Within r²SCAN, CaMg5Se6 (C2/m) (+0.5% biaxial strain in the (100) plane) is found to have a theoretical electronic band gap of 2.8 eV.